DFT results

PBE predicts that ordered GaSb0.5As0.5 [P3m1] (+3% biaxial (0001) strain at constant perpendicular cell length) has a mean NN distance of 2.596 Å, a minimum distance from Sb to its nearest neighbors of 2.688 Å and a maximum distance from Sb to its first-shell neighbors of 2.726 Å.

PBEsol predicts that a sheet of PtSe2 (+4% uniaxial strain in its plane, at right angles to a shortest lattice vector, other dimensions held) has a mean NN distance of 2.507 Å, a thickness d from the bottommost to the topmost atom of 2.511 Å, a minimum distance from Pt to its nearest neighbors of 2.507 Å and a maximum distance from Pt to its first-shell neighbors of 2.530 Å.

r2SCAN gives breithauptite (NiSb) [P63/mmc] (+2% uniaxial strain along [0001], other dimensions held) a mean NN distance of 2.617 Å, a minimum distance from Sb to its nearest neighbors of 2.617 Å and a maximum distance from Sb to its first-shell neighbors of 2.617 Å.

PBE predicts that ordered Sr0.75Ca0.25Se [Cmmm] (-2.4% biaxial (001) strain at constant perpendicular cell length) has a mean NN distance of 3.017 Å, a minimum distance from Se to its nearest neighbors of 2.977 Å and a maximum distance from Se to its first-shell neighbors of 3.125 Å.

PBEsol gives TiPtNi2Si4 [Pm] (uniaxially strained by +1.5% along [001], zero transverse strain) a mean NN distance of 2.372 Å, a minimum distance from Ni to its nearest neighbors of 2.321 Å and a maximum distance from Ni to its first-shell neighbors of 2.462 Å.

PBEsol predicts that Ta5Ge3 [I4/mcm] (at the lattice parameters of Mo5Ge3) has a mean NN distance of 2.553 Å and a mean first-shell distance at the Ta site of 2.773 Å.

PBEsol gives LaRh2Ge2 [I4/mmm] (on the lattice of LaNi2Ge2) a mean NN distance of 2.568 Å and an avg. NN distance at the Rh site (4 neighbors) of 2.415 Å.

PBEsol predicts that ordered Mg0.25Cd0.5Zn0.25O [Pm] (+1.6% biaxial (100) strain at constant perpendicular cell length) has a mean NN distance of 2.046 Å, a minimum distance from Cd to its nearest neighbors of 2.205 Å and a maximum distance from Cd to its first-shell neighbors of 2.261 Å.

PBE predicts that Co3NiGe4 [R3] (on the lattice of Co3NiSi4) has a mean NN distance of 2.326 Å and an avg. NN distance at the Ge site (13 neighbors) of 2.554 Å.

PBE gives NaLiTaNbO6 [R3] (+2% biaxial strain in the (10-10) plane, other dimensions held) a mean NN distance of 1.977 Å, a minimum distance from Ta to its nearest neighbors of 1.900 Å and a maximum distance from Ta to its first-shell neighbors of 2.173 Å.

PBE gives GeCO4 [P4/nbm] (at the lattice parameters of SnCO4) a mean NN distance of 1.549 Å and an avg. NN distance at the Ge site (8 neighbors) of 2.251 Å.

r2SCAN predicts that Pd4Au3Ag2Sn3 [P-3m1] (+2.4% biaxial (11-20) strain at constant perpendicular cell length) has a mean NN distance of 2.800 Å, a minimum distance from Ag to its nearest neighbors of 2.832 Å and a maximum distance from Ag to its first-shell neighbors of 3.393 Å.

PBEsol gives a sheet of In4Ga2Se5S (+1.5% biaxial strain in its plane) a mean NN distance of 2.521 Å, a thickness d from the bottommost to the topmost atom of 5.288 Å, a minimum distance from In to its nearest neighbors of 2.546 Å and a maximum distance from In to its first-shell neighbors of 2.764 Å.

PBEsol predicts that GdRh3B [Pm-3m] ([110], [001] shear strain component = +3%) has a mean NN distance of 2.248 Å, a minimum distance from Rh to its nearest neighbors of 2.082 Å and a maximum distance from Rh to its first-shell neighbors of 2.082 Å.

PBEsol predicts that HfV5N6 [P-6m2] (at the lattice parameters of HfNb5N6) has a mean NN distance of 2.184 Å and an avg. NN distance at the V site (6 neighbors) of 2.181 Å.

PBE predicts that TiMoPt2Ni2 [C2/m] (+2% biaxial (001) strain at constant perpendicular cell length) has a mean NN distance of 2.661 Å, a minimum distance from Ti to its nearest neighbors of 2.736 Å and a maximum distance from Ti to its first-shell neighbors of 2.837 Å.

PBEsol gives TiVO4 [Pnc2] (-3.6% biaxial (100) strain at constant perpendicular cell length) a mean NN distance of 1.832 Å, a minimum distance from V to its nearest neighbors of 1.828 Å and a maximum distance from V to its first-shell neighbors of 1.925 Å.

PBE gives CrMnSe2 [Imm2] (at the lattice parameters of CrMnTe2) a mean NN distance of 2.816 Å and an avg. NN distance at the Se site (6 neighbors) of 2.857 Å.

PBEsol gives a sheet of Nb2SeTe3 a mean NN distance of 2.671 Å, a thickness d from the bottommost to the topmost atom of 3.769 Å, an a-axis lattice constant of 3.548 Å, a cell parameter along the b axis of 6.222 Å and an avg. NN distance at the Nb site (6 neighbors) of 2.737 Å.

PBE gives InSbPAs [Pmm2] (at the lattice parameters of InGaPAs) a mean NN distance of 2.488 Å and an avg. NN distance at the Sb site (4 neighbors) of 2.573 Å.

PBE predicts that Ba2TiTaO6 [P4/mmm] (+3.38% shear strain between [100] and [001]) has a mean NN distance of 2.175 Å, a minimum distance from Ta to its nearest neighbors of 2.015 Å and a maximum distance from Ta to its first-shell neighbors of 2.037 Å.

r2SCAN gives SrAl2TiO6 [P4/mmm] (on the lattice of SrFe2TiO6) a mean NN distance of 2.012 Å and an avg. NN distance at the Al site (6 neighbors) of 1.894 Å.

PBEsol gives rocksalt silver(I) bromide [Fm-3m] (+1% biaxial (111) strain at constant perpendicular cell length) a mean NN distance of 2.856 Å, a minimum distance from Ag to its nearest neighbors of 2.856 Å and a maximum distance from Ag to its first-shell neighbors of 2.856 Å.

PBE predicts that Li2NbOsO6 [R3] (-2.4% biaxial (0001) strain at constant perpendicular cell length) has a mean NN distance of 1.945 Å, a minimum distance from Nb to its nearest neighbors of 1.949 Å and a maximum distance from Nb to its first-shell neighbors of 2.011 Å.